Crystal	Case	Functional	Remark	Isotropic ¹⁷O hyperfine coupling [MHz]	Principal ¹⁷O hyperfine value (smallest in size) [MHz]	Principal ¹⁷O hyperfine value (middle in size) [MHz]	Principal ¹⁷O hyperfine value (largest in size) [MHz]
amorphous InGaZnO4 of low density (5.53 g/cm³)	O atom (neighbours Zn at 1.97 Å (which has 4 O), In at 2.02 Å (5 O), In at 2.11 Å (5 O); H at 1.98 Å; 1.98 Å from the defect) with the most spin in its sphere at interstitial H (charge 0; as H on metal; nearest metals In at 2.1 Å, In at 2.7 Å, In at 2.8 Å, Zn at 3.0 Å and In at 3.4 Å)	r2SCAN meta-GGA	a learned potential made the glass; this form is never the stable one in HSE06	-68.0	-17.0	-17.0	-170
amorphous Ga-Zn mixed oxide with a molar Ga-to-Zn ratio of 1:5	O atom (neighbours Ga at 1.86 Å (which has 4 O), Zn at 1.95 Å (3 O), Zn at 2.00 Å (4 O), Zn at 2.02 Å (4 O); 3.37 Å from the defect) at an O vacancy (charge +1; the missing O was bonded to 4 Zn; nearest metals Zn at 1.8 Å, Zn at 1.9 Å, Zn at 2.4 Å, Zn at 3.0 Å and Zn at 3.1 Å)	r2SCAN meta-GGA	not checked against measurements; a learned potential made the glass; this form is never the stable one in HSE06	-33.3	-26.0	-26.0	-47.8
amorphous Ga-Zn mixed oxide with a molar Ga-to-Zn ratio of 5:1	O atom (neighbours Ga at 1.82 Å (which has 5 O), Ga at 1.85 Å (4 O), Zn at 2.14 Å (4 O); 1.62 Å from the defect) at an O vacancy holding one H (charge 0; as H on metal; the missing O was bonded to 2 Ga and 2 Zn; nearest metals Zn at 1.8 Å, Ga at 1.9 Å, Zn at 2.2 Å, Ga at 2.3 Å and Ga at 3.2 Å)	LAK on r²SCAN geometries	not checked against measurements; a learned potential made the glass; this form is never the stable one in HSE06	-46.6	-26.4	-27.0	-86.4
amorphous InGaZnO_x (In/Ga/Zn molar ratio 1/3/6)	O atom (neighbours Zn at 1.90 Å (which has 4 O), Zn at 1.92 Å (4 O), Zn at 1.92 Å (3 O), Zn at 2.08 Å (3 O); 2.48 Å from the defect) with the most spin in its sphere at an O vacancy holding two H (charge +1; as two H on metals; the missing O was bonded to 4 Zn; nearest metals Zn at 1.8 Å, Zn at 2.1 Å, Zn at 2.5 Å, Zn at 2.8 Å and Ga at 3.4 Å)	r2SCAN meta-GGA	a learned potential made the glass; the structure isn't a minimum in HSE06; this form is never the stable one in HSE06	-23.0	12.0	13.0	-94.0
amorphous In-Ga mixed oxide with a molar In-to-Ga ratio of 1:5	O atom (neighbours Ga at 1.86 Å (which has 3 O), Ga at 1.86 Å (4 O), Ga at 2.18 Å (4 O); 2.16 Å from the defect) at an O vacancy (charge +1; the missing O was bonded to 3 Ga; nearest metals Ga at 1.2 Å, Ga at 1.8 Å, Ga at 3.3 Å, Ga at 3.6 Å and Ga at 3.6 Å)	r2SCAN meta-GGA	not checked against measurements; a learned potential made the glass; this form is never the stable one in HSE06	-226	-209	-209	-260
amorphous In-Ga mixed oxide with a molar In-to-Ga ratio of 1:2	O atom (neighbours Ga at 1.81 Å (which has 3 O), Ga at 2.04 Å (5 O), In at 2.19 Å (5 O); 2.83 Å from the defect) at an O vacancy (charge +1; the missing O was bonded to 4 Ga; nearest metals Ga at 1.9 Å, Ga at 2.3 Å, Ga at 2.3 Å, Ga at 2.4 Å and Ga at 3.2 Å)	r2SCAN meta-GGA	not checked against measurements; a learned potential made the glass; this form is never the stable one in HSE06	-27.7	-13.2	-14.0	-55.8
amorphous In-Ga-Zn oxide (In:Ga:Zn = 1:2:1)	O atom (neighbours Ga at 1.91 Å (which has 4 O), Ga at 1.94 Å (4 O), In at 2.27 Å (6 O), In at 2.32 Å (5 O); 3.5 Å from the defect) at an O vacancy (charge +1; the missing O was bonded to 1 In, 1 Ga and 1 Zn; nearest metals Ga at 1.9 Å, Zn at 2.0 Å, In at 2.6 Å, In at 3.1 Å and Ga at 3.4 Å)	r2SCAN meta-GGA	not checked against measurements; a learned potential made the glass; this form is never the stable one in HSE06	-78.0	-68.0	-68.0	-98.0
amorphous In-Ga-Zn oxide (In:Ga:Zn = 3:2:1)	O atom (neighbours Ga at 1.92 Å (which has 3 O), In at 2.16 Å (5 O), Zn at 2.19 Å (5 O), In at 2.32 Å (6 O); 3.04 Å from the defect) at an O vacancy holding one H (charge 0; as H on metal; the missing O was bonded to 2 In, 1 Ga and 1 Zn; nearest metals Ga at 1.9 Å, In at 2.4 Å, Zn at 2.5 Å, In at 2.6 Å and In at 3.6 Å)	LAK on r²SCAN geometries	not checked against measurements; a learned potential made the glass; it may ionize in a larger cell; this form is never the stable one in HSE06	-41.2	-33.0	-33.5	-57.0